rev-vdW-DF2 predicts that the reaction Cu(P(CH3)3)(Cp)* → Cu(cyclo[CCHCHCHCH])(P(CH3)3)* + H* on Al-terminated θ-CuAl2(001) precovered with 6.6 CH3 per nm² (A = 1.83 nm²) (remark: this method missed its lab check on clean surfaces' barriers; the surface itself rearranges; the layer rearranges into a higher form than its reference, and a lower one may exist) has an E_a from the adsorbed reactant of 1.07 eV.
optB86b-vdW on r2SCAN geometries predicts that Fe incorporated on the N sublattice (FeN) in AlTiN2 (space group I41/amd) (chemically ordered alloy) (remark: not checked against measurements) has a solution energy of Fe relative to bulk Fe and N2 of 7.79 eV.
RPBE on rescaled rev-vdW-DF2 geometries predicts that H at a subsurface interstitial site of the Al/Ru-terminated RuAl(110) surface (H coverage 10.5 atoms/nm² (8 per cell), most weakly bound atom at its most stable site 2.15–4.3 Å below the surface, the rest staying adsorbed) (remark: the same calculation in rev-vdW-DF2 missed its lab check on pure metals) has a relative energy vs. surface H of 0.89 eV.
PBEsol ΔSCF on r2SCAN+rVV10 geometries predicts that an S atom (in CoHS; bonded to H and Co; accepting an H bond from O) of the adsorbed product of the step O-Co(C5H5)* + H2S → O-Co(SH)* + CpH (earlier: CoCp2 binds at O-H and loses Cp as CpH) on (101) surface of α-cristobalite SiO2 with a single-silanol density of 4.9 nm⁻² (at a coverage of 0.61/nm²) (remark: its lab check passed, but had no case like this; the product may have lower forms) has a S 2p3/2 BE (vs. E_vac of the adsorbate-free surface, one-point calibration to experiment) of 167.93 eV.
DFT-r2SCAN predicts that an O atom (bonded to 2 In and 1 Zn; 1.87 Å from the defect) at interstitial H (charge -1; as a hydroxyl; nearest metals Zn at 2.3 Å, Zn at 2.6 Å, In at 2.7 Å, In at 2.9 Å and In at 2.9 Å) in amorphous phase of In-Ga-Zn-O with 5:1:6 cation stoichiometry (remark: not checked against measurements; a learned potential made the glass; it may ionize in a larger cell; metals trap two of the electrons, and in HSE06 such forms are almost never as stable as charge +1; includes a lasting rearrangement of the glass; without the cell's charged background, about 0.2 eV higher per unit of positive charge; with the core hole its sign may differ) has an initial-state contribution to the O 1s binding energy shift from the average over O atoms in the defect-free film of -0.04 eV and an initial-state O 1s core-level shift (CLS) from the same atom's binding energy in the pristine structure of 0.26 eV.
r2SCAN+rVV10 gives the •Ga≡N3 defect near the Al2O3/Al0.25Ga0.75N(0001) interface (0.9 Å into the Al0.25Ga0.75N from interface 1, the Ga face, (0001), of Al0.25Ga0.75N against Al2O3, total charge 0, reaction: among the atoms of Ga-F + H2O, a step that breaks Ga-F, O-Al, Al-F and O-H and forms O-H, Al-O and Al-F) (remark: one path at one site in one model; a more direct path may be much lower; not checked against measurements) a reverse activation energy of 1.02 eV.
r2SCAN+rVV10 gives a wurtzite-phase ZnO (0001) layer between two grounded N-terminated WN (0001) contacts (8 cation planes in the film, lattice mismatch taken up by straining the NiAs-type WN, sharp-interface monodomain model) (remark: this method missed its lab check; an electrode reconstructed; a band edge is near the Fermi level in r2SCAN+rVV10, so carriers may spill into the film; includes any change in the interface's bonding) an n-type Schottky barrier for P away from the electrode relative to P toward it of -0.34 eV and an effective screening length λ_eff of -0.017 Å.
PBEsol on r2SCAN+rVV10 geometries predicts that a ferroelectric o-phase (Pca21) Hf0.5Zr0.5O2 (001) layer between two grounded Ti-terminated TiN (111) contacts (8 cation planes thick, ordered alloy, rock-salt TiN strained to fit the film, single domain, polarization counted from cubic fluorite, with Al in place of all the outermost cations and 1/2 O removed for each outermost cation at its top interface, polarized away from the top interface) (remark: not checked against measurements; the film became distorted at an interface; the reference film became distorted at an interface) has an electron barrier shift ΔΦ_e at the upper interface (nonstoichiometric minus stoichiometric) of 0.57 eV.
PBEsol ΔSCF on r2SCAN+rVV10 geometries gives a C atom (bonded to 2 H and 2 C; one of 2 alike) of intact adsorbed BuSH on (0001) face of ruthenium with 25% of its hcp hollows filled by oxygen in a 2×2 superstructure (at a coverage of 0.99/nm²) (remark: not checked against measurements; the hole is probably overscreened in this small cell) a core-level C 1s binding-energy shift (relative to C bonded to 2 H and 2 C in gaseous BuSH, the lower in binding energy of 2 such, after adding the adsorbate-free surface's work function) of -0.70 eV.
PBEsol on HSE06 geometries gives the Ca-F pair (CaGa–FO) in monoclinic gallium oxide (charge +1, spin 1/2, on the O site with 3 Ga at a mean 1.91 Å and the Ga site with 6 O at a mean 2.00 Å, about C1 symmetry, nucleus: Ca with 5 O at 2.13 to 2.31 Å and 1 F at 2.24 Å, part of the defect, 2.31 Å from the atom with the most spin) (remark: the isotropic part lacks core polarization) an isotropic ⁴³Ca hyperfine coupling a of 2.17 MHz and an anisotropic ⁴³Ca hyperfine constant b (A∥ = a + 2b) of -0.25 MHz.
HSE06 on r2SCAN+rVV10 geometries gives ferroelectric orthorhombic HfO2 (space group Pca21) with 1.56% of the anion sites occupied by N and 1.56% by F (supercell of Hf32O62NF, σ_ij = 0 for all components) (remark: not checked against measurements) a computed band gap (counting any defect levels) of 5.7 eV.
DFT-HSE06 gives the Ge-Li pair (GeAl–LiAl) in 2H-aluminum nitride (charge 0, spin 1/2, about Cs symmetry, nucleus: Al with 4 N at 1.89 to 1.90 Å, 2.82 Å from the atom with the most spin) (remark: the isotropic part lacks core polarization) a ²⁷Al isotropic hyperfine coupling constant of 6.30 MHz and a ²⁷Al anisotropic hyperfine constant b (A∥ = a + 2b) of 0.39 MHz.
r2SCAN on HSE06 geometries predicts that the W-vacancy pair (WHf–VZr) in ordered Hf0.5Zr0.5O2 (space group Pc) (polar orthorhombic phase, Hf and Zr in alternate (001) planes, charge -3, spin 1/2, about C1 symmetry, nucleus: Zr with 7 O at 2.03 to 2.26 Å, 3.75 Å from the atom with the most spin) (remark: hardly checked against measurements for such a metal; the isotropic part lacks core polarization; in a test radical the isotropic part was over 25% off the all-electron value) has an axial hyperfine parameter b of ⁹¹Zr (defined by A∥ = a + 2b) of -0.86 MHz.
r2SCAN+rVV10 predicts that one He atom on free-standing graphene with a four-atom hole (one C and its three neighbours) (at the penetration transition state) has an E_def(sheet) of 0.01 eV.
DFT-HSE06 gives Ta on Hf's site next to interstitial H in HfO2 (space group Pca21) (charge -1, spin 1/2, about C1 symmetry) (remark: the electron may be partly the host's own) a total spin-up minus spin-down population of the H atoms of 0.05 electrons, a total spin-up minus spin-down population of the Hf atoms of 0.06 electrons, a total spin-up minus spin-down population of the O atoms of 0.22 electrons and a total spin-up minus spin-down population of the Ta atoms of 0.67 electrons.
r2SCAN on HSE06 geometries predicts that the vacancy-vacancy pair (VO–VY) in cubic yttrium oxide (space group Ia-3) (charge -2, spin 1/2, on the Y site with 6 O at a mean 2.28 Å, about C1 symmetry, nucleus: Y with 5 O at 2.11 to 2.34 Å, 3.7 Å from the atom with the most spin) has a Voronoi atomic spin population ρ of 0.134 electrons.
DD-PBE0 on HSE06 geometries gives Na incorporated on the Mg sublattice (NaMg) in periclase (magnesium oxide) (charge 0, spin 1/2, about Cs symmetry, nucleus: O with 5 Mg at 2.02 to 2.12 Å and 1 Na at 2.21 Å, 3.09 Å from the atom with the most spin) (remark: HSE06, which gave the structure, may spread the hole too far; its structure isn't quite that of the measured centre; the sign means little, as η is near 1) an eQV_zz/h at the ¹⁷O nucleus of -1.18 MHz.
r2SCAN+rVV10 gives an O atom (in C2CoNO3; bonded to C; O-C 1.14 Å) of reacted Co(CO)3(NO) (split into C2CoNO3 (on Ir) and CO (on Ir)) on Ir(111) (clean surface) (at a coverage of 0.98/nm²) (remark: other products may be lower) a z − z(top heavy atom of the adsorbate-free surface) of 4.6 Å.
ωB97M-V//ωB97X-D3(BJ) predicts that the gas-phase dissociative electron attachment e⁻ + Pt(OH)(dmap) → Pt(dmap)⁻ (rearranged) + OH (dmap: 1-dimethylamino-2-propoxo) (remark: not checked against measurements) has a thermochemical threshold E_th(0 K) of 2.76 eV.
LAK on r2SCAN geometries gives an O atom (bonded to 3 Ga at 1.83 to 1.86 Å) in amorphous In-Ga oxide (In:Ga = 1:5) (defect-free, quenched sample 8) (remark: such values missed their lab check; a learned potential made the glass) a ¹⁷O C_Q of 4.58 MHz.
r2SCAN+rVV10//rev-vdW-DF2 predicts that the surface reaction Cu(CH3NC(CH3)NCH2)_ads → Cu_ads + CH3NC(CH3)NCH2_ads on Cu(111) (remark: the same calculation in rev-vdW-DF2 missed its lab check) has an E_a from the adsorbed reactant of 0.31 eV.
rev-vdW-DF2 + harmonic transition-state theory predicts that near-surface diffusion of atomic N into the W(110) slab (weakest-bound of 6 N adatoms per supercell (10.5 atoms/nm²), from its preferred subsurface site in the top 2.15 Å to its preferred site 2.15 to 4.3 Å below the surface, others still adsorbed) (remark: not checked against measurements) has a log10 k (k in s⁻¹) at 200 °C of -9.2, a log10 k (k in s⁻¹) at 300 °C of -5.3 and a log10 k (k in s⁻¹) at 400 °C of -2.6.
r2SCAN on r2SCAN+rVV10 geometries predicts that 2H-stacked WSe2 (P63/mmc) in which sulfur substitutes for 2.08% of the selenium atoms (impurity density 6.7×10²⁰ cm⁻³) (bulk layered material, ordered neutral dopants, lattice constants fixed at pristine r2SCAN+rVV10 values, SOC neglected) (remark: not checked against measurements) has a scattering potential of the dopant for conduction electrons (product of cell volume and r.m.s. matrix element, wave vector change 0.64 Å⁻¹, 0.01 eV from the band edge) of 6 eV Å³.
rev-vdW-DF2 predicts that CH4 adsorbed on Ru/Si-terminated CsCl-type RuSi(110) precovered with 8.2 CH3 per nm² (A = 0.97 nm²) (remark: the surface itself rearranges) has a net QTAIM charge on the adsorbate of 0.00 e, a ΔWF on adsorption of -0.04 eV and a highest-frequency harmonic mode of the adsorbate of 3060 cm-1.